Simulation summary

## beryllium imide in P4/nmm, tetragonal
PBEsol's bands and phonons, by Fröhlich's formula results
Fröhlich coupling constant α of the more strongly coupled carrier: 1.3

## Li2ZnTeSe in R3m
PBEsol's bands and phonons, by Fröhlich's formula results
Fröhlich coupling constant α of the more strongly coupled carrier: 0.9

## Y2CBr2 in P-3m1
PBEsol's bands and phonons, by Fröhlich's formula results
Fröhlich coupling constant α of the more strongly coupled carrier: 1.8

## KN3 in P4/mmm
PBEsol's bands and phonons, by Fröhlich's formula results
Fröhlich coupling constant α of the more strongly coupled carrier: 9.3